Calculated properties

We ran WC on cotunnite-type strontium dihydride in Pnma, no. 62 and found that its m$_e$* is 0.57 mₑ.
We ran MACE-MPA-0 (machine-learned potential) on monoclinic GaGeO$_6$Si in P2, no. 3 (+1.5% (010) biaxial strain, out-of-plane dimension fixed) and found that its elastic strain energy is 3.823 meV per atom and its average in-plane stress (tensile positive) is 2.396 GPa.
When trigonal indium gallium nitride (InGaN$_2$) in P3m1, no. 156 (uniaxial strain ε = -1.2% along [0001]) is calculated with GFN1-xTB (tight binding), the elastic strain energy is 0.948 meV per atom and the stress along the uniaxial loading direction (positive for tension) is -1.650 GPa.
We ran PET-MAD-S 1.6+D3(BJ) (machine-learned potential) on Sn3S4Se2 in P-3m1 (P-3m1 order with 33% unlike pairs) and found that its volume is 23.9 Å^3/atom.
We ran rev-vdW-DF2 on tetragonal Fe-Pt-Ni compound Fe$_3$Pt$_2$Ni$_3$ in P4mm, no. 99 and found that its N(E) within ~0.2 eV of E$_F$ is 0.909 states/eV per atom, its near-E$_F$ spin polarization is -45.98 % and its largest atomic spin magnetic moment is 2.850 μ_B.
When monoclinic Al$_3$AsGaSb$_3$ in Cm, no. 8 (-1% (100) biaxial strain) is calculated with PBEsol, the hole conductivity effective mass (directional harmonic mean) is 0.141 mₑ, the elastic strain energy is 2.208 meV per atom and the average in-plane stress (tensile positive) is -1.269 GPa.
We ran PET-OMat-S (machine-learned potential) on RuNiGeSi in P21/m (+3% biaxial strain in the (010) plane) and found that its volume is 14.1 Å^3/atom.
When Fe2Pt2Ni in I4mm is calculated with PET-OMat-S (machine-learned potential), the volume is 13.3 Å^3/atom.
When monoclinic cesium potassium silver antimonide (Cs$_3$KAg$_2$Sb$_2$) in Pm, no. 6 (+1.5% (001) biaxial strain) is calculated with PET-MAD-S 1.6 (machine-learned potential), the volume is 40.5 Å^3/atom.
We ran PBE on chalcopyrite magnesium silicon nitride in I$\bar{4}$2d, no. 122 (uniaxial strain ε = -1.5% along [110]) and found that its mean transverse normal strain is 0.527 %.
When rock-salt indium(III) antimonide is calculated with LDA, the N(E) within ~0.4 eV of E$_F$ is 0.609 states/eV per atom.
When Al4B3P7 in Cm (+1% biaxial strain in the (001) plane) is calculated with PET-OMAD-S+D3(BJ) (machine-learned potential), the elastic strain energy is 2.235 meV per atom and the average in-plane stress (tensile positive) is 2.220 GPa.